Computed values

Formula; Symmetry; Case; Theory; DOS within ~0.2 eV of EF [states/eV per atom]
TaCo4Al5; P4/mmm; (110) surface, 6.0 Å film; DFT-HSE06; 0.485